scalar-relativistic CCSD(T) gives the Na–Hg pair (neutral atoms, isolated) (head-on approach along the lowest potential curve found, at the stated c.m. energy) (remark: not checked against measurements) a minimum interatomic separation R_min in a collision at 1000 eV of 0.548 angstrom. scalar-relativistic MP2 gives the Co–Ni pair (neutral atoms, isolated) (head-on approach along the lowest potential curve found, at the stated c.m. energy) (remark: not checked against measurements; far from CCSD(T), as second order isn't enough) a minimum interatomic separation R_min in a collision at 30 eV of 1.144 angstrom. scalar-relativistic LDA predicts that the Sr–Xe pair (neutral atoms, isolated) (head-on approach along the lowest potential curve found, at the stated c.m. energy) (remark: not checked against measurements) has a minimum interatomic separation R_min in a collision at 1 eV of 2.704 angstrom, a minimum interatomic separation R_min in a collision at 3 eV of 2.366 angstrom, a minimum interatomic separation R_min in a collision at 10 eV of 1.998 angstrom, a minimum interatomic separation R_min in a collision at 30 eV of 1.658 angstrom, a minimum interatomic separation R_min in a collision at 100 eV of 1.282 angstrom and a minimum interatomic separation R_min in a collision at 300 eV of 0.970 angstrom. scalar-relativistic MP2 gives an isolated pair of neutral Zr and La atoms (lowest electronic state found, head-on collision, by centre-of-mass energy) (remark: not checked against measurements; far from CCSD(T), as second order isn't enough) a minimum interatomic separation R_min in a collision at 1 eV of 1.938 angstrom, a minimum interatomic separation R_min in a collision at 3 eV of 1.870 angstrom and a minimum interatomic separation R_min in a collision at 10 eV of 1.722 angstrom. scalar-relativistic ωB97M-V predicts that the Na–Cl pair (neutral atoms, isolated) (head-on approach along the lowest potential curve found, at the stated c.m. energy) (remark: not checked against measurements) has a minimum interatomic separation R_min in a collision at 1000 eV of 0.383 angstrom and a minimum interatomic separation R_min in a collision at 3000 eV of 0.2337 angstrom. scalar-relativistic CCSD(T) predicts that an isolated pair of neutral Si and Ni atoms (lowest electronic state found, head-on collision, by centre-of-mass energy) (remark: not checked against measurements; less sure, as one determinant describes the pair poorly) has a minimum interatomic separation R_min in a collision at 100 eV of 0.874 angstrom. scalar-relativistic Hartree-Fock gives the In–Te pair (neutral atoms, isolated) (head-on approach along the lowest potential curve found, at the stated c.m. energy) (remark: not checked against measurements) a minimum interatomic separation R_min in a collision at 1 eV of 2.130 angstrom, a minimum interatomic separation R_min in a collision at 3 eV of 2.011 angstrom, a minimum interatomic separation R_min in a collision at 10 eV of 1.796 angstrom, a minimum interatomic separation R_min in a collision at 30 eV of 1.542 angstrom, a minimum interatomic separation R_min in a collision at 100 eV of 1.250 angstrom and a minimum interatomic separation R_min in a collision at 300 eV of 1.001 angstrom. scalar-relativistic r2SCAN predicts that the Cl–V pair (neutral atoms, isolated) (head-on approach along the lowest potential curve found, at the stated c.m. energy) (remark: not checked against measurements) has a minimum interatomic separation R_min in a collision at 1000 eV of 0.4684 angstrom and a minimum interatomic separation R_min in a collision at 3000 eV of 0.3079 angstrom. scalar-relativistic LDA gives the Tc–In pair (neutral atoms, isolated) (head-on approach along the lowest potential curve found, at the stated c.m. energy) (remark: not checked against measurements) a minimum interatomic separation R_min in a collision at 1 eV of 1.955 angstrom, a minimum interatomic separation R_min in a collision at 3 eV of 1.873 angstrom, a minimum interatomic separation R_min in a collision at 10 eV of 1.700 angstrom, a minimum interatomic separation R_min in a collision at 30 eV of 1.473 angstrom, a minimum interatomic separation R_min in a collision at 100 eV of 1.190 angstrom and a minimum interatomic separation R_min in a collision at 300 eV of 0.936 angstrom. scalar-relativistic LDA predicts that an isolated pair of neutral Zr atoms (lowest electronic state found, head-on collision, by centre-of-mass energy) (remark: not checked against measurements) has a minimum interatomic separation R_min in a collision at 1000 eV of 0.650 angstrom and a minimum interatomic separation R_min in a collision at 3000 eV of 0.4654 angstrom. scalar-relativistic r2SCAN predicts that the Pd–I pair (neutral atoms, isolated) (head-on approach along the lowest potential curve found, at the stated c.m. energy) (remark: not checked against measurements) has a minimum interatomic separation R_min in a collision at 1000 eV of 0.721 angstrom and a minimum interatomic separation R_min in a collision at 3000 eV of 0.521 angstrom. scalar-relativistic PBE0 predicts that the Rh–La pair (neutral atoms, isolated) (head-on approach along the lowest potential curve found, at the stated c.m. energy) (remark: not checked against measurements) has a minimum interatomic separation R_min in a collision at 1000 eV of 0.718 angstrom and a minimum interatomic separation R_min in a collision at 3000 eV of 0.521 angstrom. scalar-relativistic CCSD(T) gives the Xe–Au pair (neutral atoms, isolated) (head-on approach along the lowest potential curve found, at the stated c.m. energy) (remark: not checked against measurements) a minimum interatomic separation R_min in a collision at 1 eV of 2.329 angstrom, a minimum interatomic separation R_min in a collision at 3 eV of 2.105 angstrom, a minimum interatomic separation R_min in a collision at 10 eV of 1.838 angstrom, a minimum interatomic separation R_min in a collision at 30 eV of 1.579 angstrom, a minimum interatomic separation R_min in a collision at 100 eV of 1.292 angstrom and a minimum interatomic separation R_min in a collision at 300 eV of 1.042 angstrom. scalar-relativistic PBE0 gives the N–Ar pair (neutral atoms, isolated) (head-on approach along the lowest potential curve found, at the stated c.m. energy) (remark: not checked against measurements) a minimum interatomic separation R_min in a collision at 1000 eV of 0.3288 angstrom and a minimum interatomic separation R_min in a collision at 3000 eV of 0.1978 angstrom. scalar-relativistic PBE0 predicts that the O–Sn pair (neutral atoms, isolated) (head-on approach along the lowest potential curve found, at the stated c.m. energy) (remark: not checked against measurements) has a minimum interatomic separation R_min in a collision at 1000 eV of 0.467 angstrom and a minimum interatomic separation R_min in a collision at 3000 eV of 0.3013 angstrom. scalar-relativistic Hartree-Fock gives the S–Bi pair (neutral atoms, isolated) (head-on approach along the lowest potential curve found, at the stated c.m. energy) (remark: not checked against measurements) a minimum interatomic separation R_min in a collision at 300 eV of 0.867 angstrom, a minimum interatomic separation R_min in a collision at 1000 eV of 0.620 angstrom and a minimum interatomic separation R_min in a collision at 3000 eV of 0.4307 angstrom.